Calculations on Rb4IrO4 [I4/m, tetragonal] with r²SCAN+D3(BJ)-ATM (remark: not the ground state; doubtful) yield a hole conductivity effective mass (directional harmonic mean) of 5.344 m₀.
Calculations on a two-dimensional (2D) nanosheet of Hf2ZrS3Se3 [P31m, trigonal] (2 layers thick) with mTASK yield a hole conductivity effective mass (directional harmonic mean) of 0.258 m₀.
Calculations on SiGeS4 [I41/a, tetragonal] with rev-vdW-DF2 yield a hole conductivity effective mass (directional harmonic mean) of 0.965 m₀, a Hill-averaged shear modulus G_H of 18.71 GPa, an E_VRH of 47.44 GPa, a frequency of the highest optical mode at Γ in the computed cell of 572.6 cm^-1, a GeS2–SiS2 mixing energy (P42/nmc endmembers as reference) of -3.526 meV atom⁻¹ and a Poisson's ratio from the Hill-averaged bulk and shear moduli of 0.268.
Calculations on K2NH5 [Cm, monoclinic] with r2SCAN (remark: doubtful) yield a hole conductivity effective mass (directional harmonic mean) of 4.304 m₀.
With MS1, we obtain for Y2ScIn3Se6 [C2/m, monoclinic] a hole conductivity effective mass (directional harmonic mean) of 0.225 m₀.
With r2SCAN, we obtain for TiSiO4 [I41md, tetragonal] a hole conductivity effective mass (directional harmonic mean) of 1.556 m₀, a Hill-averaged shear modulus G_H of 139.0 GPa, an E_VRH of 354.4 GPa, a Poisson's ratio from the Hill-averaged bulk and shear moduli of 0.275, an isotropic aggregate V_P of 10.26 km s⁻¹ and a transverse wave speed c_T in a polycrystalline solid of 5.716 km s⁻¹.
With mBEEF, we obtain for BeZnTe2 [Pmc21, orthorhombic] a hole conductivity effective mass (directional harmonic mean) of 0.368 m₀.
With rVV10, we obtain for a sheet of BiSF [Pnma] (1 layer) a hole conductivity effective mass (directional harmonic mean) of 3.313 m₀.